- orthorhombic Ga1 Sb1 Ti6 [Amm2]: r2SCAN meta-GGA bulk modulus 121 GPa
- TiTa2B2 [P4/mbm]: r2SCAN meta-GGA bulk modulus 247 GPa